compound, space group, functional, result
MgSc8(SH)6Se2S8, C2, r2SCAN meta-GGA, volume 20.3 Å³ per atom
KAc2GaSe5, I4/mcm, HSE06 hybrid DFT, energy of formation -1.71 eV per atom
MgZnTe2, I-42d, HSE06+D3, theoretical band gap 2.96 eV
HfTaB4, #166, r2SCAN meta-GGA, density 11.35 g/cm³; energy above competing phases 26 meV/atom; cohesive energy 7.39 eV/atom; states at Fermi level 0.09 per eV per atom
Sc4Se4S, #87, r2SCAN meta-GGA, volume 21.6 Å³ per atom
IrIn2, Fddd, r2SCAN meta-GGA, density 11.69 g/cm³; energy above competing phases 29 meV/atom; cohesive energy 4.23 eV/atom; states at Fermi level 0.49 per eV per atom
MgSc5Nb6O24, P-1, r2SCAN meta-GGA, net moment 0.00 μB per atom
Ta4SiB5, #63, r2SCAN meta-GGA, theoretical band gap 0.00 eV